DFT results

| crystal | symmetry | case | measured | functional | remark | result |
|---|---|---|---|---|---|---|
| hexagonal U<sub>3</sub>O<sub>8</sub> | P-62m | started as P-62m | - | DFT (r2SCAN) | - | max. atomic spin moment m<sub>s</sub> 0.593 μ_B; total energy with respect to the Cmmm structure 0.90 meV per atom |
| monoclinic Ag<sub>3</sub>P<sub>11</sub> | Cm | at 4.5 GPa | - | DFT (r2SCAN) | - | m<sub>e</sub>* 0.47 m_e |
| rhombohedral Pb<sub>2</sub>GeCl<sub>6</sub> | R-3m | - | - | rVV10 | - | mass density 4.419 g cm⁻³; average nearest-neighbor distance ⟨d<sub>NN</sub>⟩ 2.873 Å; unit cell dimension a 4.231 Å; unit-cell parameter c 50.89 Å; average Cl-site bond length (3 nearest neighbors) 2.874 Å |
| Mg6Te5Se | C2/m | -2.4% uniaxial strain along [010] | - | SevenNet-l3i5 (machine-learned potential) | - | elastic strain energy 3.223 meV per atom; σ<sub>uniaxial</sub> (tensile > 0) -1.688 GPa |
| orthorhombic Ba<sub>2</sub>Mg<sub>2</sub>SiGe | Pmc2<sub>1</sub> | - | - | B3LYP | - | reflectance (589 nm) 46.83 %; n(589 nm) 4.744; 589 nm extinction coefficient 1.641; n(193 nm) 0.966; 193 nm extinction coefficient 2.025 |
| cubic Sc<sub>3</sub>FeSn | Pm-3m | - | - | PBEsol+DMFT | - | largest screened d-shell local moment in the paramagnetic phase 0.111 μ_B; maximum instantaneous local moment of a d shell 1.619 μ_B; quasiparticle mass enhancement factor m*/m<sub>b</sub> 1.067 |
| cubic Ir<sub>7</sub>Ag | Fm-3m | - | - | DFT-PBEsol | - | cell volume per atom 14.3 Å3/atom |
| orthorhombic RuIrO<sub>4</sub> | Pmn2<sub>1</sub> | +2.4% biaxial strain in the (001) plane | - | DFT-PBEsol | doubtful: the average over energy may be far from the value at the Fermi level itself, and can even change the other way | electronic DOS in a window of about ±0.4 eV centered on the Fermi energy 0.516 states/eV per atom |
| HfSn<sub>2</sub>S<sub>6</sub> | - | two-dimensional crystal, +2.4% biaxial strain in its plane | - | HSE06@PBE | - | theoretical band gap E<sub>g</sub> 1.93 eV |
| Sc6MgZnO2 | Fm-3m | +1.6% biaxial strain in the (110) plane | - | DFT-PBEsol | - | cell volume per atom 17.2 Å3/atom |
| trigonal La<sub>2</sub>SnBr<sub>2</sub> | P-3m1 | - | - | evGW0@r²SCAN | - | theoretical band gap E<sub>g</sub> 0.37 eV |
| orthorhombic CdSnAs<sub>2</sub> | Pmm2 | - | CdSnAs2 (chalcopyrite, I-42d): band gap = 0.26 eV (298 K) | TPSSh | - | theoretical band gap E<sub>g</sub> 0.22 eV |